DFT results

1. rhombohedral CoAlNi2 (R3m, no. 160): EAM (force field) (remark: doubtful: it relaxed to a cell whose proportions differ from the given one's by over 8%) cell volume per atom 12.1 Å³ per atom